Calculated properties

crystal, space group, case, method, remark, result
Li2ZnGeO4, Pmn21, "neutral Ge-on-Zn antisite, 32-atom cell, from the pure elements", r²SCAN+D3(BJ), -, formation enthalpy 2.6 eV
D019 MoIr3, -, -, HSE12s, -, mean density of states in a window of roughly ±0.4 eV centred on EF 0.501 states/eV per atom
MnRuNiGa, F-43m, -, r²SCAN, -, lattice constant a 5.889 angstrom; mass density 9.252 g cm⁻³; average distance from each atom to its closest neighbor 2.550 angstrom; shortest interatomic contact 2.550 angstrom
Hf6In2N(10-10) surface, P-3m1, 10.8 Å thick film, GGA-PBEsol, -, surface energy γ 1.7 J/m²
RbNa2SbO4, I-42m, "(100) surface, 14.9 Å film", MS-PBEl, -, valence band maximum below the vacuum level 6.2 eV
PbCd5Se6, R3, "substitutional S impurity at the Se site (S_Se) (site 2 of 4), 1 out of 24", MS-B86bl, doubtful: it includes the strain energy of another functional's geometry, substitution energy E_sub 0.2 eV
AlB2-type ZrB2, -, "substitutional Sb impurity at the Zr site (Sb_Zr), 6.25% Sb doping", r²SCAN, -, lattice constant a 3.165 angstrom; cell length c 3.592 angstrom; average bond length at the dopant site (12 nearest neighbors) 2.615 angstrom; per-atom volume change ΔV/V0 0.987 %
In2SnGeTe4, P2/m, -, GGA-PBEsol, -, mean density of states in a window of roughly ±0.4 eV centred on EF 0.409 states/eV per atom
gamma-TeO2, P2_12_12_1, "substitutional As impurity at the O site (As_O) (next to 1 Te), 1 out of 16", HSE, -, substitution energy E_sub 4.0 eV
TaMo5(10-10) surface, P-3m1, 15.5 Å thick film, r²SCAN+D3(BJ)-ATM+SOC, doubtful, mean density of states in a window of roughly ±0.2 eV centred on EF 0.641 states/eV per atom
Y3MnAl3Ge2, P-62m, -, PBEsol+DMFT, not the ground state, largest paramagnetic-state d-shell local moment at long times 2.313 μ_B; largest instantaneous d-shell magnetic moment 2.805 μ_B
BaIrAlO6, P312, -, MACE-MPA-0+D3(BJ) (machine-learned potential), -, Voigt–Reuss–Hill shear modulus 36.02 GPa; VRH-averaged elastic modulus E 95.54 GPa; elastic modulus C11 165.9 GPa; elastic modulus C12 82.08 GPa; elastic modulus C13 59.88 GPa; elastic modulus C33 113.0 GPa
CuVO3, Cm, -, LDA, -, "calculated direct gap Eg,dir 1.148 eV"
V5Mn6Ga, C2/m, "Sn substituting for V (site 2 of 3), 1 in 10", MACE-MPA-0 (machine-learned potential), -, substitution energy E_sub 1.6 eV
BaTiS4, C2/c, -, r²SCAN+D3(BJ), doubtful, effective mass of electrons 2.53 m_0
PuPt2, Fd-3m, "neutral Pu-on-Pt antisite, 24-atom cell, Pt-rich", GAM, doubtful: it includes the strain energy of another functional's geometry, formation enthalpy 3.8 eV
tetragonal MgF2(100) surface, -, 13.9 Å thick film, HSE12, -, valence band maximum below the vacuum level 11.6 eV
Pt2NiAg(110) surface, P4/mmm, 5.8 Å thick film, optPBE-vdW, doubtful: it includes the strain energy of another functional's geometry, surface energy γ 1.8 J/m²
V3W3Mo(001) surface, P-1, 12.1 Å thick film, MACE-MPA-0 (machine-learned potential), -, surface energy γ 3.8 J/m²
Ti4VCrN6, C2/m, "neutral Ti vacancy (site 1 of 2), 24-atom cell, from the pure elements", r²SCAN, "doubtful: the cells may be in different spin or electronic states, so their differences needn't come from the stated change", formation enthalpy 2.9 eV
AuInSn, P6_3mc, "neutral Sn vacancy (V_Sn), calculated in a cell of 24 atoms", r²SCAN, -, mean density of states in a window of roughly ±0.4 eV centred on EF 0.408 states/eV per atom
Ir4Rh5Ni, P4/mmm, "(110) surface, 7.6 Å film", HSE, doubtful, electron work function 5.1 eV
Hf3TiP5, Cm, -, r²SCAN, -, formation energy -1.2 eV atom⁻¹
ScVP2O8, C2/m, "neutral interstitial vanadium, 36-site supercell, all Δμ = 0 relative to the elemental phases", BLYP, doubtful: it includes the strain energy of another functional's geometry, formation enthalpy 1.3 eV